crystal; space group; case; functional; remark; result
H/Si(001)-(2×1); -; reaction H* + H* → H2(g) (recombinative desorption) at the two atoms of one dimer (Si-H and C-H), in-plane supercell area 2.36 nm²; r2SCAN+rVV10; this method missed its lab check on barriers; "activation barrier 3.03 eV; reverse barrier (from the adsorbed products) 0.78 eV"
amorphous InGaZnO4; -; "O atom (bonded to 3 In; 3.28 Å from the defect) at an O vacancy holding one H (charge -1; as H on metal; the missing O was bonded to 1 In, 1 Ga and 1 Zn; nearest metals In at 1.6 Å, Ga at 1.7 Å, Zn at 2.5 Å, Zn at 2.7 Å and Ga at 3.7 Å)"; LAK on r2SCAN geometries; "such values missed their lab check; a learned potential made the glass; metals trap two of the electrons, and in HSE06 such forms are almost never as stable as charge +1"; quadrupole coupling C_Q of ¹⁷O 5.06 MHz
dissociative electron ionisation of isolated Cu(CO)3 (products: Cu(CO)2, CO⁺, 2 e⁻); -; -; PBE0-D3(BJ)//ωB97X-D3(BJ); not checked against measurements; thermochemical threshold energy at 0 K 14.96 eV
Cl_Se defect in a free-standing 1T-HfSe2 monolayer; -; -; HSE06; "depends on the cell's size; a lower bound, as the guest's own compounds aren't counted; not checked against measurements"; "formation energy when neutral (Hf-rich, with Cl from Cl2 gas) -2.46 eV; formation energy when neutral (Se-rich, with Cl from Cl2 gas) -0.13 eV"
surface dissociation step CH2CHCHC* + * → CHCHCHC* + H* on N/Ti-terminated TiN(100); -; -; RPBE//rev-vdW-DF2; -; activation barrier from the adsorbed reactant 1.27 eV
Ge-substituted Pca2₁ ZrO2, 6.25% of cation sites; -; (111) film, +1% epitaxial strain, one Zr30Ge2O64 SQS supercell; PBEsol; not checked against measurements; computed band gap (counting any defect levels) 3.70 eV
hydroxylated (0001) surface of α-Al2O3 with a bridging OH density of 15.3 nm⁻²; -; Al atom (bonded to 3 O and Al of the surface) of the adsorbed product of the step O-H* + (O)2AlCl* → (O)3Al* + HCl (earlier: AlCl3 monomer binds at O-H and loses Cl as HCl, then the grafted group loses Cl as HCl to another O-H), θ = 0.73 nm⁻²; r2SCAN ΔSCF on r2SCAN+rVV10 geometries; "its lab check passed, but had no case like this; the product may have lower forms"; "core-level Al 2p3/2 binding-energy shift (relative to the substrate's own line) -0.09 eV; initial-state part of the Al 2p3/2 shift (relative to the substrate's own line) -0.35 eV; final-state (screening) part of the Al 2p3/2 shift (relative to the substrate's own line) 0.26 eV"
the gas-phase dissociative ionization e⁻ + CClBrI2 → CBrI2⁺ + Cl + 2 e⁻; -; -; ωB97M-V//ωB97X-D3(BJ); -; thermochemical threshold energy at 0 K 10.48 eV
InP; -; N-H pair (N_P–H_i), lowest formation energy configuration for each q; HSE06; -; "lowest principal value of the elastic dipole (positive if it expands the crystal) (charge +1, Fermi level at the valence band top) -4.7 eV; middle principal value of the elastic dipole (positive if it expands the crystal) (charge +1, Fermi level at the valence band top) -4.7 eV; highest principal value of the elastic dipole (positive if it expands the crystal) (charge +1, Fermi level at the valence band top) 3.7 eV"
LaCl3(10-10); -; reaction La* + 3 Cl* + 2 CO(g) → La vacancy + LaCl3(CO)2(g) at a top La atom (originally bonded to 8 Cl), 1.96 nm² cell; RPBE//r2SCAN+rVV10; not checked against measurements; overall reaction energy per atom removed 1.63 eV
rutile SnO2; P42/mnm; Ti on Sn's site, charge +1, spin 1/2, about C2v symmetry, nucleus: Sn with 6 O at 2.02 to 2.20 Å, 2.2 Å from the atom with the most spin, mean of 2 alike; HSE06; the isotropic part lacks core polarization; "isotropic ¹¹⁹Sn hyperfine coupling a 109 MHz; axial ¹¹⁹Sn hyperfine coupling b (A∥ = a + 2b) 5.99 MHz"
the gas-phase protolysis Al(CH3)3 + HN(CH3)2 → Al(N(CH3)2)(CH3)2 + CH4; -; -; CCSD(T)//ωB97X-D3(BJ); the same calculation in ωB97M-V missed its lab check on activation energies; activation enthalpy at 298 K (from separated reactants, singlet path) 8.8 kJ/mol
Al7GaN8; Cm; W dopant on an Al site, ordered alloy, Wyckoff position 4b, coordinated by 4 N at an average distance of 1.89 Å; DD-RSH-CAM; -; emission width at 300 K (electron capture at charge +2) 0.66 eV
Sb-substituted R3m InGaZnO4 (Zn-site fraction 6.25%, dopant density 7.7×10²⁰ cm⁻³); -; host crystal with unmixed Ga and Zn layers at its undoped r2SCAN lattice constants, regularly spaced neutral dopants on sites with mirror symmetry only, without spin-orbit effects; r2SCAN; "the same calculation in HSE06 missed its lab check; the Fermi level is uncertain"; "Fermi level above the valence band edge 2.881 eV; rise of the absorption edge 1.140 eV"
a-SiO2 slab with 4.1 surface OH per nm²; -; "reaction O-H* + HfCl4 → O-HfCl3* + HCl at a full inhibitor layer of (dimethylamino)trimethylsilane (bound by SiMe3(NMe2) + H* → SiC3H9* + C2H7N; 2.8 per nm²), less one molecule per cell,, surface cell area 1.45 nm², p = 10 Pa"; transition-state theory on r2SCAN+rVV10; "not checked against measurements; one patch of a glass that a learned potential made; the slab has a lower form; with estimated vibrations"; "Arrhenius activation energy of the reaction from the adsorbed state (250 °C) 0.68 eV; log10 of the prefactor of the reaction from the adsorbed state in s⁻¹ (250 °C) 13.1; log10 of the rate constant of the reaction from the adsorbed state in s⁻¹ (250 °C) 6.6; log10 of the reverse rate constant in s⁻¹ (250 °C) 10.8; Arrhenius activation energy of desorption of the gaseous product (250 °C) 0.41 eV; log10 of the prefactor of desorption of the gaseous product in s⁻¹ (250 °C) 15.6"
polar orthorhombic (Pca21) ZrO2 with Mg on 3.12% of the cation sites and compensating vacancies on 1.56% of the O sites; -; (001) film at 0% biaxial strain, one quasi-random Zr31MgO63 cell; r2SCAN+rVV10; -; "density 5.911 g/cm³; effective polar phonon frequency 303 cm-1"